Computed values

HSE06 ΔSCF gives the mean line of the regular Ge atoms inside the amorphous GeO2 in a stack of GeO2 film on the Ge(001) substrate in model 2 (remark: one small model of the interface; includes this model's interface dipole) a difference of the Ge 2p binding energy from that of gaseous GeH4 (the solid's counted from the valence band maximum of Ge, and the gas's from the vacuum level) of -5.30 eV.